BaY2Te4 in Pnma, #62 (at 300 K) was studied in r2SCAN+rVV10, where its κ_L along a in a single 100 nm grain equals 0.90 W m⁻¹ K⁻¹, its lattice thermal conductivity κ_L of an individual 100 nm crystallite along the b axis equals 2.2 W m⁻¹ K⁻¹ and its c-axis κ_ph within one 100 nm crystallite equals 0.97 W m⁻¹ K⁻¹.